Calculated properties

| compound | system | theory | remark | Bader charge of Ge (ground state) [e] | Bader charge of Ge (with the core hole, counting its charge) [e] |
|---|---|---|---|---|---|
| bare Ge(100), with buckled dimers (p(2×2)) | surface Ge atom (bonded to 3 Ge, and to As of the adsorbate; 0.4 Å below the adsorbate-free surface's top heavy atom) beside reacted AsH3 (split into AsH2 (on Ge) and H (on Ge)), coverage 0.78 per nm² | r2SCAN on r2SCAN+rVV10 geometries | other products may be lower | 0.07 | -0.28 |